Simulation summary

CuBaP [P6_3/mmc, hexagonal], Ge replacing P, substituted fraction x = 1/8 / PW91 / density of states within about 0.4 eV of the Fermi level: 0.280 states/eV per atom